DFT results

a calculation of Eu²⁺'s light (r2SCAN+U ΔSCF and a learned potential's force constants) run on orthorhombic CsRbLu2O4 [Pnma] finished: FWHM of the Eu²⁺ emission band at 300 K = 408 meV
a calculation of Eu²⁺'s light (r2SCAN+U ΔSCF and a learned potential's force constants) run on rhombohedral Ca2Lu2O5 [R-3m] finished: FWHM of the Eu²⁺ emission band at 300 K = 356 meV